Computed values

formula, space group, system, theory, remark, result
rhombohedral Ti3HfCAs3, #160, -, PET-MAD-S 1.6 (machine-learned potential), -, elastic constant C44 106.9 GPa
orthorhombic FeBi, #63, -, LDA, not the ground state, net moment 0.00 μB/atom
MoWO6, P4mm, "-3.6% uniaxial strain along [110], other dimensions held", PET-OMat-S (machine-learned potential), -, "energy relative to the unstrained cell 31.18 meV/atom; uniaxial stress, positive in tension -19.99 GPa"
rhombohedral Pb2SeTe, #166, -, PBE, -, lattice constant a 4.519 Å; lattice constant c 22.15 Å; density 7.899 g/cm³; mean distance to the nearest neighbour 3.163 Å
trigonal Cd2HgF6, #164, "biaxial ε∥ = -1.5%, (0001) plane", r2SCAN, -, lattice constant a 3.799 Å; lattice constant c 9.670 Å; density 7.411 g/cm³; mean distance to the nearest neighbour 2.342 Å; shortest distance from Cd to its first shell of neighbours 2.329 Å; longest distance from Cd to its first shell of neighbours 2.377 Å
spinel CdAl2O4, -, -1.6% [001] uniaxial strain, PBEsol, -, static permittivity 9.4
hexagonal MoPtS4, #187, -, rVV10, -, density 6.000 g/cm³; mean distance to the nearest neighbour 2.460 Å; lattice constant a 3.321 Å; lattice constant c 12.15 Å; mean distance from the S site to its 3 nearest neighbours 2.460 Å
monoclinic GeSiN2O, #4, +2% [010] uniaxial strain, GW (G₀W₀@PBEsol), -, calculated smallest direct gap 5.689 eV
Nb3Mo2N5, C2/m, -, PW91, -, calculated band gap 0.00 eV
tetragonal Pd2NiGe2Si, #115, "biaxial ε∥ = -2.4%, (001) plane", PBEsol, -, strain normal to the (001) plane 2.754 %
cubic LaAuCdCu, #216, -, PBEsol, -, lattice constant a 6.958 Å; density 10.09 g/cm³; mean distance to the nearest neighbour 3.013 Å; shortest distance from Cd to its first shell of neighbours 3.013 Å; longest distance from Cd to its first shell of neighbours 3.013 Å
monoclinic CuGaSiO4, #9, -, PBEsol, -, mean electron mass 1.25 m_e